We ran HSE06 on the (010) face of orthorhombic Y6Zn5Al intermetallic (space group Cmmm) (7.5 Å film) (remark: doubtful: it includes the strain energy of another functional's geometry) and found that its E_surf is 1.13 J m⁻².
When the (100) face of monoclinic Mg7In2Ga2 intermetallic (space group C2/m) (10.3 Å film) is calculated with r2SCAN (remark: doubtful: it includes the strain energy of another functional's geometry), the E_surf is 0.76 J m⁻².
When the (110) face of tetragonal Ti5CN4 (space group I4/mmm) (8.4 Å film) is calculated with LDA (remark: doubtful: it includes the strain energy of another functional's geometry), the E_surf is 1.88 J m⁻².
When the (11-20) face of trigonal magnesium cadmium zinc selenide Mg2CdZnSe4 (space group P3m1) (8.3 Å film) is calculated with HSE06, the E_surf is 0.35 J m⁻².
We ran HSE06 on the (100) surface of KCdAs (space group P4/nmm) (4.5 Å film) and found that its E_surf is 0.35 J m⁻².
We ran HSE06 on the (110) face of orthorhombic lanthanum ruthenium aluminum oxide LaRu2AlO6 (space group Pmn2_1) (8.9 Å film) (remark: doubtful: it includes the strain energy of another functional's geometry) and found that its E_surf is 0.99 J m⁻².
When the (100) face of monoclinic cobalt germanide CoGe2 (space group C2/m) (3.6 Å film) is calculated with PET-OMat-S (machine-learned potential), the E_surf is 0.99 J m⁻².
When the (11-20) face of trigonal calcium yttrium telluride CaY2Te3 (space group P-3m1) (8.7 Å film) is calculated with vdW-DF2 (remark: doubtful: it includes the strain energy of another functional's geometry), the E_surf is 0.62 J m⁻².
We ran PBEsol on the (010) face of orthorhombic scandium gallium aluminum nitride Sc2Ga3AlN6 (space group Cmmm) (6.4 Å film) and found that its E_surf is 0.93 J m⁻².
We ran MACE-MPA-0 (machine-learned potential) on the (100) face of tetragonal ScZrBi intermetallic (space group P4/nmm) (10.6 Å film) and found that its E_surf is 1.14 J m⁻².
When the (100) face of orthorhombic Pb5Se4Te (space group Immm) (8.7 Å film) is calculated with PBEsol, the E_surf is 0.35 J m⁻².
When the (11-20) face of rhombohedral RuCo3Cu intermetallic (space group R3m) (7.6 Å film) is calculated with PET-OMat-S (machine-learned potential), the E_surf is 2.25 J m⁻².
We ran PBEsol on the (11-20) surface of MgZn2N2 (space group P-3m1) (9.9 Å film) and found that its E_surf is 1.65 J m⁻².
When the (001) face of monoclinic Tl2TeCl2Br4 (space group C2/m) (12.1 Å film) is calculated with r2SCAN, the E_surf is 0.07 J m⁻².
We ran r2SCAN on the (010) face of monoclinic beryllium mercury telluride BeHg5Te6 (space group Cm) (20.2 Å film) and found that its E_surf is 0.13 J m⁻².
When the (100) surface of Mg4Sn3 (space group Immm) (4.9 Å film) is calculated with MACE-MPA-0 (machine-learned potential), the E_surf is 0.56 J m⁻².